- rhombohedral HgZn3S3Te in No. 160, neutral vacancy on the S sublattice (site 3 of 3), supercell size: 32 atoms: DFT (r2SCAN) (remark: doubtful: two programs disagree under PBEsol) net spin magnetic moment per cell 0.000 μ_B
- monoclinic BaWO4 in No. 15, Sn substituting for W, sublattice concentration 1/4: DFT (r2SCAN) net spin magnetic moment per cell 2 μ_B, maximum local spin moment 0.720 μ_B
- rhombohedral CaI2 in No. 166, S substituting for I, sublattice concentration 1/24: DFT (LDA) net spin magnetic moment per cell 1 μ_B
- rhombohedral ScTl2InBr6 in No. 146, neutral vacancy on the Tl sublattice (site 2 of 2), supercell size: 30 atoms: DFT (LDA) (remark: doubtful: the moment doesn't fit the electron count, so bands are partly filled on this k-mesh) net spin magnetic moment per cell 0.805 μ_B, maximum local spin moment 0.340 μ_B
- rhombohedral Rb3LaCl6 in No. 148, S substituting for Cl, sublattice concentration 1/18: DFT-PBEsol net spin magnetic moment per cell 1 μ_B, maximum local spin moment 0.743 μ_B
- AcScO3 in Imma, Sr substituting for Ac, 1 in 8: r2SCAN+D3(BJ)-ATM (remark: doubtful: the moment doesn't fit the electron count, so bands are partly filled on this k-mesh) net spin magnetic moment per cell 0.839 μ_B, maximum local spin moment 0.063 μ_B
- orthorhombic Ga2Al2P3Sb in No. 38, neutral vacancy on the P sublattice (site 2 of 2), supercell size: 32 atoms: r2SCANh (remark: doubtful) net spin magnetic moment per cell 0.250 μ_B, maximum local spin moment 0.035 μ_B
- rhombohedral ScAl2CNO in No. 166, Cl substituting for O, sublattice concentration 1/8: HLE17 (remark: doubtful) net spin magnetic moment per cell 0.174 μ_B, maximum local spin moment 0.035 μ_B
- rhombohedral Sc6ReO12 in No. 148, neutral vacancy on the O sublattice (3-fold site), supercell size: 38 atoms: DFT (r2SCAN) (remark: doubtful: the cell isn't fully relaxed) net spin magnetic moment per cell 4 μ_B, maximum local spin moment 1.078 μ_B
- KOsOBr4, Na substituting for K in a sheet, sublattice concentration 1/4: DFT-PBEsol (remark: doubtful: the cells may be in different spin or electronic states, so their differences needn't come from the stated change) net spin magnetic moment per cell 0.897 μ_B
- trigonal InGa2Al3P6 in No. 156, neutral Ga antisite on the P site (next to 4 Ga), supercell size: 48 atoms: WC (remark: doubtful) net spin magnetic moment per cell 0.000 μ_B
- half-Heusler TiPtGe in F-43m, Cr substituting for Ti, 25% Cr: DFT (LDA) net spin magnetic moment per cell 2 μ_B, maximum local spin moment 2.424 μ_B
- monoclinic InGaAlN3 in No. 9, Hg substituting for In, sublattice concentration 1/6: DFT (LDA) net spin magnetic moment per cell 0.984 μ_B, maximum local spin moment 0.437 μ_B
- hexagonal BaNiO3 in No. 186, Cu substituting for Ni, sublattice concentration 1/6: vdW-DF2 net spin magnetic moment per cell 1 μ_B, maximum local spin moment 0.358 μ_B
- orthorhombic In7AlPAs7 in No. 25, neutral In antisite on the As site (site 7 of 7), supercell size: 32 atoms: vdW-DF2 (remark: doubtful) net spin magnetic moment per cell 0.373 μ_B, maximum local spin moment 0.055 μ_B
- KNaBi2Ti4O12 in Amm2, Ge substituting for Bi (site 2 of 2), 1 in 4: DFT-PBEsol net spin magnetic moment per cell 1 μ_B, maximum local spin moment 0.202 μ_B
- orthorhombic ordered BaSe0.25Te0.75 in No. 47, neutral vacancy on the Ba sublattice (site 3 of 3), supercell size: 32 atoms: hybrid DFT (HSE06) (remark: doubtful) net spin magnetic moment per cell 2 μ_B
- monoclinic ordered AlAs0.4Sb0.6 in No. 8, Sn substituting for Sb (site 2 of 2), sublattice concentration 1/9: DFT-PBEsol (remark: doubtful) net spin magnetic moment per cell 0.065 μ_B, maximum local spin moment 0.006 μ_B
- orthorhombic Sr3Sn2O7 in No. 63, H substituting for O (site 1 of 4), sublattice concentration 1/28: r2SCAN+rVV10 net spin magnetic moment per cell 1 μ_B, maximum local spin moment 0.099 μ_B
- monoclinic SiGe2N4 in No. 11, B substituting for Ge (site 2 of 2), sublattice concentration 1/8: DFT (r2SCAN) (remark: doubtful: the moment doesn't fit the electron count, so bands are partly filled on this k-mesh) net spin magnetic moment per cell 0.874 μ_B, maximum local spin moment 0.264 μ_B
- hexagonal CeNiAs in No. 187, Si substituting for As, sublattice concentration 1/8: TM net spin magnetic moment per cell 5.8 μ_B, maximum local spin moment 0.634 μ_B
- tetragonal Ag3Ga2AlSe6 in No. 82, Ge substituting for Ga (site 2 of 3), sublattice concentration 1/4: DFT (r2SCAN) (remark: doubtful: the moment doesn't fit the electron count, so bands are partly filled on this k-mesh) net spin magnetic moment per cell 0.768 μ_B, maximum local spin moment 0.116 μ_B
- SrCaAl4O8 in Imm2, neutral Al interstitial, 42-atom cell: DFT-PBEsol net spin magnetic moment per cell 1 μ_B, maximum local spin moment 0.072 μ_B
- TiGaF5 in C2/c, neutral Ga vacancy, 28-atom cell: MS-PBEl net spin magnetic moment per cell 1 μ_B, maximum local spin moment 0.465 μ_B
- hexagonal Ga2S3 in P61, Se substituting for Ga (site 1 of 2), 1 in 12: r2SCAN+rVV10 net spin magnetic moment per cell 1 μ_B, maximum local spin moment 0.233 μ_B
- cubic HfRh3B in No. 221, neutral vacancy on the Hf sublattice, supercell size: 35 atoms: DFT (r2SCAN) (remark: doubtful: the moment doesn't fit the electron count, so bands are partly filled on this k-mesh) net spin magnetic moment per cell 1.309 μ_B, maximum local spin moment 0.074 μ_B
- Ag3PtF7 in Cm, neutral Pt-on-Ag antisite (8-fold site), 33-atom cell: BLYP net spin magnetic moment per cell 0.998 μ_B, maximum local spin moment 0.451 μ_B
- cubic MgO2 in No. 205, B substituting for O, sublattice concentration 1/32: DSH net spin magnetic moment per cell 1 μ_B
- monoclinic Zn3AsCl3 in No. 6, Ge substituting for As, sublattice concentration 1/4: DFT (LDA) (remark: doubtful) net spin magnetic moment per cell 0.328 μ_B, maximum local spin moment 0.112 μ_B
- monoclinic La2SiO5 in No. 14, Sr substituting for La (7-fold site), sublattice concentration 1/8: AM05 net spin magnetic moment per cell 1 μ_B, maximum local spin moment 0.560 μ_B
- monoclinic FeSeO3F in No. 14, N substituting for O (site 1 of 3), sublattice concentration 1/24: DFT (r2SCAN) (remark: not the ground state) net spin magnetic moment per cell 39 μ_B, maximum local spin moment 4.061 μ_B
- rutile GeO2, Au substituting for Ge, sublattice concentration 1/8: DFT-PBEsol (remark: doubtful) net spin magnetic moment per cell 0.500 μ_B, maximum local spin moment 0.204 μ_B